Task: estimate the r2SCAN+rVV10 result for t-HfO2 (P42/nmc) (lattice-matched to the polar phase's (101) plane under -2% biaxial strain, in its own preferred orientation by energy) (remark: this method missed its lab check).
Answer: energy relative to the polar Pca21 film 83.3 meV per formula unit

Q: What does r2SCAN meta-GGA give for Pca2₁ Hf0.5Zr0.5O2 with 6.25% Ce on the cation sites (in-plane lattice fixed to the polar phase's (001) plane at -3% biaxial strain, most stable orientation of this phase, one Hf15Zr15Ce2O64 special quasirandom structure) (remark: not checked against measurements)?
A: The energy relative to the polar Pca21 film is -61.1 meV per formula unit.

Q: What does r2SCAN+rVV10 give for polar orthorhombic (Pca21) ZrO2 with Ti on 6.25% of the cation sites (clamped to the polar phase's (111) plane at -3% biaxial strain, in its own lowest orientation, one quasi-random Zr30Ti2O64 cell) (remark: not checked against measurements)?
A: The energy relative to the polar Pca21 film is -0.8 meV per formula unit.

Q: What does r2SCAN meta-GGA give for Ce-doped antipolar orthorhombic Pbca ZrO2 with 6.25% of the cation sites occupied by Ce (in-plane lattice fixed to the polar phase's (111) plane at -1% biaxial strain, most stable orientation of this phase, one Zr30Ce2O64 special quasirandom structure) (remark: not checked against measurements)?
A: The energy relative to the polar Pca21 film is -7.1 meV per formula unit.

Q: What does r2SCAN meta-GGA give for polar orthorhombic (Pca21) ZrO2 with Mg on 3.12% of the cation sites and compensating vacancies on 1.56% of the O sites (in-plane lattice fixed to the polar phase's (001) plane at -1% biaxial strain, most stable orientation of this phase, one Zr31MgO63 special quasirandom structure) (remark: not checked against measurements)?
A: The energy relative to the polar Pca21 film is 0.0 meV per formula unit.

Task: estimate the DFT-LDA result for Pca2₁ Hf0.5Zr0.5O2 with 6.25% Ti on the cation sites (in-plane lattice fixed to the polar phase's (001) plane at +1% biaxial strain, most stable orientation of this phase, one Hf15Zr15Ti2O64 special quasirandom structure) (remark: not checked against measurements).
Answer: energy relative to the polar Pca21 film -4.3 meV per formula unit

Q: What does HSE06 on r2SCAN+rVV10 geometries give for m-Hf0.5Zr0.5O2 (P21/c) (in-plane lattice fixed to the polar phase's (001) plane at -2% biaxial strain, most stable orientation of this phase, one Hf16Zr16O64 special quasirandom structure) (remark: not checked against measurements)?
A: The energy relative to the polar Pca21 film is -52.9 meV per formula unit.

Task: estimate the HSE06 on r2SCAN+rVV10 geometries result for Y-doped m-Hf0.5Zr0.5O2 (P21/c), 6.25 cat% Y, with 1.56% compensating O vacancies (in-plane lattice fixed to the polar phase's (001) plane at +1% biaxial strain, most stable orientation of this phase, one Hf15Zr15Y2O63 special quasirandom structure) (remark: not checked against measurements).
Answer: energy relative to the polar Pca21 film -49.5 meV per formula unit

Q: What does HSE06 on r2SCAN+rVV10 geometries give for tetragonal P42/nmc Hf0.5Zr0.5O2 with La substituting 6.25% of the cation sites and charge-compensating vacancies on 1.56% of the O sites (in-plane lattice fixed to the polar phase's (111) plane at -3% biaxial strain, most stable orientation of this phase, one Hf15Zr15La2O63 special quasirandom structure) (remark: the same calculation in r2SCAN+rVV10 missed its lab check; the tetragonal cell is distorted, and is tetragonal only on average)?
A: The energy relative to the polar Pca21 film is -68.0 meV per formula unit.

Q: What does r2SCAN+rVV10 give for antipolar Pbca-HfO2 with 3.12% of the host cations replaced by magnesium and 1.56% of the oxygen sites left vacant to compensate (in-plane lattice fixed to the polar phase's (111) plane at +3% biaxial strain, most stable orientation of this phase, one Hf31MgO63 special quasirandom structure) (remark: not checked against measurements)?
A: The energy relative to the polar Pca21 film is 3.8 meV per formula unit.

Q: What does DFT-LDA give for tetragonal P42/nmc Hf0.5Zr0.5O2 with Gd substituting 6.25% of the cation sites and charge-compensating vacancies on 1.56% of the O sites (in-plane lattice fixed to the polar phase's (001) plane at -3% biaxial strain, most stable orientation of this phase, one Hf15Zr15Gd2O63 special quasirandom structure) (remark: the same calculation in r2SCAN+rVV10 missed its lab check)?
A: The energy relative to the polar Pca21 film is -32.4 meV per formula unit.

Task: estimate the r2SCAN+rVV10 result for polar orthorhombic (Pca21) HfO2 with Ba on 3.12% of the cation sites and compensating vacancies on 1.56% of the O sites (in-plane lattice fixed to the polar phase's (001) plane at -3% biaxial strain, most stable orientation of this phase, one Hf31BaO63 special quasirandom structure) (remark: not checked against measurements).
Answer: energy relative to the polar Pca21 film -62.9 meV per formula unit

Q: What does HSE06 on r2SCAN+rVV10 geometries give for t-ZrO2 (P42/nmc) (lattice-matched to the polar phase's (111) plane under 0% biaxial strain, in its own preferred orientation by energy) (remark: the same calculation in r2SCAN+rVV10 missed its lab check)?
A: The energy relative to the polar Pca21 film is 32.5 meV per formula unit.

Task: estimate the HSE06 on r2SCAN+rVV10 geometries result for antipolar orthorhombic (Pbca) HfO2 with Sr on 3.12% of the cation sites and compensating vacancies on 1.56% of the O sites (clamped to the polar phase's (111) plane at 0% biaxial strain, in its own lowest orientation, one quasi-random Hf31SrO63 cell) (remark: not checked against measurements).
Answer: energy relative to the polar Pca21 film -15.2 meV per formula unit

Task: estimate the r2SCAN+rVV10 result for antipolar Pbca-ZrO2 with 6.25% of the host cations replaced by yttrium and 1.56% of the oxygen sites left vacant to compensate (in-plane lattice fixed to the polar phase's (001) plane at +2% biaxial strain, most stable orientation of this phase, one Zr30Y2O63 special quasirandom structure) (remark: not checked against measurements).
Answer: energy relative to the polar Pca21 film -17.8 meV per formula unit

Q: What does DFT (PBEsol) give for polar orthorhombic (Pca21) ZrO2 with Ba on 3.12% of the cation sites and compensating vacancies on 1.56% of the O sites (clamped to the polar phase's (001) plane at -2% biaxial strain, in its own lowest orientation, one quasi-random Zr31BaO63 cell) (remark: not checked against measurements)?
A: The energy relative to the polar Pca21 film is -21.9 meV per formula unit.

Task: estimate the DFT (PBEsol) result for antipolar Pbca-ZrO2 with 6.25% of the host cations replaced by scandium and 1.56% of the oxygen sites left vacant to compensate (in-plane lattice fixed to the polar phase's (111) plane at +2% biaxial strain, most stable orientation of this phase, one Zr30Sc2O63 special quasirandom structure) (remark: not checked against measurements).
Answer: energy relative to the polar Pca21 film -0.2 meV per formula unit

Task: estimate the DFT (PBEsol) result for tetragonal (P42/nmc) HfO2 with Ce on 6.25% of the cation sites (clamped to the polar phase's (111) plane at 0% biaxial strain, in its own lowest orientation, one quasi-random Hf30Ce2O64 cell) (remark: the same calculation in r2SCAN+rVV10 missed its lab check).
Answer: energy relative to the polar Pca21 film 60.9 meV per formula unit

Task: estimate the r2SCAN+rVV10 result for Hf0.5Zr0.5O2 in the tetragonal P42/nmc phase with 6.25% germanium substitution on the cation sublattice (in-plane lattice fixed to the polar phase's (111) plane at -2% biaxial strain, most stable orientation of this phase, one Hf15Zr15Ge2O64 special quasirandom structure) (remark: this method missed its lab check; the tetragonal cell is distorted, and is tetragonal only on average).
Answer: energy relative to the polar Pca21 film -27.8 meV per formula unit

Q: What does r2SCAN meta-GGA give for Ca-doped m-HfO2 (P21/c), 3.12 cat% Ca, with 1.56% compensating O vacancies (in-plane lattice fixed to the polar phase's (001) plane at +2% biaxial strain, most stable orientation of this phase, one Hf31CaO63 special quasirandom structure) (remark: not checked against measurements)?
A: The energy relative to the polar Pca21 film is -87.2 meV per formula unit.

Q: What does r2SCAN meta-GGA give for antipolar Pbca-HfO2 with 6.25% of the host cations replaced by aluminum and 1.56% of the oxygen sites left vacant to compensate (in-plane lattice fixed to the polar phase's (111) plane at -1% biaxial strain, most stable orientation of this phase, one Hf30Al2O63 special quasirandom structure) (remark: not checked against measurements)?
A: The energy relative to the polar Pca21 film is -0.1 meV per formula unit.

Q: What does DFT-LDA give for polar orthorhombic (Pca21) ZrO2 with Ca on 3.12% of the cation sites and compensating vacancies on 1.56% of the O sites (in-plane lattice fixed to the polar phase's (111) plane at +1% biaxial strain, most stable orientation of this phase, one Zr31CaO63 special quasirandom structure) (remark: not checked against measurements)?
A: The energy relative to the polar Pca21 film is 0.0 meV per formula unit.

Q: What does DFT (PBEsol) give for antipolar Pbca-Hf0.5Zr0.5O2 with 6.25% of the host cations replaced by scandium and 1.56% of the oxygen sites left vacant to compensate (in-plane lattice fixed to the polar phase's (001) plane at +1% biaxial strain, most stable orientation of this phase, one Hf15Zr15Sc2O63 special quasirandom structure) (remark: not checked against measurements)?
A: The energy relative to the polar Pca21 film is -15.1 meV per formula unit.

Q: What does r2SCAN+rVV10 give for polar orthorhombic (Pca21) Hf0.5Zr0.5O2 with Ca on 3.12% of the cation sites and compensating vacancies on 1.56% of the O sites (in-plane lattice fixed to the polar phase's (111) plane at +3% biaxial strain, most stable orientation of this phase, one Zr16Hf15CaO63 special quasirandom structure) (remark: not checked against measurements)?
A: The energy relative to the polar Pca21 film is 0.0 meV per formula unit.

Task: estimate the DFT-LDA result for tetragonal P42/nmc Hf0.5Zr0.5O2 with Al substituting 6.25% of the cation sites and charge-compensating vacancies on 1.56% of the O sites (in-plane lattice fixed to the polar phase's (111) plane at +1% biaxial strain, most stable orientation of this phase, one Hf15Zr15Al2O63 special quasirandom structure) (remark: the same calculation in r2SCAN+rVV10 missed its lab check; the tetragonal cell is distorted, and is tetragonal only on average).
Answer: energy relative to the polar Pca21 film 10.8 meV per formula unit

Q: What does DFT (PBEsol) give for polar orthorhombic (Pca21) HfO2 with Si on 6.25% of the cation sites (clamped to the polar phase's (111) plane at 0% biaxial strain, in its own lowest orientation, one quasi-random Hf30Si2O64 cell) (remark: not checked against measurements)?
A: The energy relative to the polar Pca21 film is 0.0 meV per formula unit.